| crystal | symmetry | functional | remark | result |
|---|---|---|---|---|
| Zr3Tc2Al | No. 123 | r²SCAN | - | ε_1 at 633 nm 17; ε_2 at 633 nm 27 |
| AgIn5S8 | No. 111 | r2SCAN+rVV10 | - | principal EFG component V_zz at the Ag site -1.37 ×10²¹ V/m²; EFG asymmetry parameter η at the Ag site 0.00 |
| La2Ag2O2TeS | No. 99 | r²SCAN | - | shortest La–O distance 2.39 angstrom; shortest Ag–S distance 2.69 angstrom; shortest Ag–Te distance 2.89 angstrom |
| BiInS2 | No. 160 | r2SCAN+rVV10 shifted to the HSE06 gap | - | calculated absorption onset relative to the band gap 0.06 eV; photon energy hν at the 10 per micron onset of direct absorption 1.68 eV; absorption coefficient at 589 nm from direct transitions 29 per μm; ideal solar cell efficiency for a 0.5 μm thick absorber with direct absorption only 27.8 % |
| ZrTi2Co | No. 63 | r²SCAN | - | volume 17 Å³/atom |
| Ba3Lu2IrO9 | P-3m1 | r²SCAN | - | modulus of the Ir atomic spin moment with SO coupling 1.07 μ_B |
| ScZr2P3 | Pnma | r²SCAN | - | DOS(E_F) 0.37 per eV per atom |
| RbLaO2 | No. 166 | r²SCAN | - | La quadrupolar coupling magnitude 96.8 MHz; highest La NQR frequency 20.7 MHz; principal EFG component V_zz at the O site 1.03 ×10²¹ V/m²; EFG asymmetry parameter η at the O site 0.00; O quadrupolar coupling magnitude 0.639 MHz; highest O NQR frequency 0.192 MHz |
| Sc6Ni5Ge | No. 71 | r²SCAN | - | principal EFG component V_zz at the Ge site -1.95 ×10²¹ V/m²; EFG asymmetry parameter η at the Ge site 0.94; Ge quadrupolar coupling magnitude 9.23 MHz; highest Ge NQR frequency 1.42 MHz |
| V3MoCr2 | No. 123 | r²SCAN | metallic, and in good metals electrons carry most of the heat | B/G 2.27; speed of longitudinal sound waves 5.75 km/s; transverse elastic wave velocity v_t 3.03 km/s; average speed of sound 3.39 km/s; θ_Debye 425 K; κ_min 1.2 W/mK |
| C5H4N2O3S2 | P-1 | r2SCAN+rVV10 | - | electron effective mass m* along a direction tilted 19° from the reciprocal axis b* 1.6 m0; m_e* at 13° from [10−1] 1.9 m0; m_e* at 26° from [1−11] 5.1 m0 |
| SeOF2 (seleninyl fluoride) | No. 29 | r2SCAN+rVV10 | - | compression modulus 16 GPa |
| Li6Pt2O7 | No. 2 | r2SCAN shifted to the HSE06 gap | - | n(589 nm) at 14° from c 2.16; refractive index at 589 nm in a direction 40° from the b axis 2.26; n (λ = 589 nm, E at 47° to a) 2.40 |
| RhSbTe | No. 198 | HSE | - | calculated E_g^dir 0.99 eV; calculated band gap with SOC 0.73 eV; calculated direct gap E_g,dir with spin-orbit coupling included 0.97 eV |
| Y3Ir2AuZn3 | No. 189 | r²SCAN | - | interband ε_2 at 0.5 eV 81; interband ε_2 at 0.75 eV 64; interband ε_2 at 1 eV 42; interband ε_2 at 1.25 eV 35; interband ε_2 at 1.5 eV 31; interband ε_2 at 2 eV 14 |
| Cu2HfSeS2 | No. 12 | r²SCAN | - | B/G 2.38; speed of longitudinal sound waves 3.79 km/s; transverse elastic wave velocity v_t 1.97 km/s; average speed of sound 2.20 km/s; θ_Debye 245 K; κ_min 0.60 W/mK |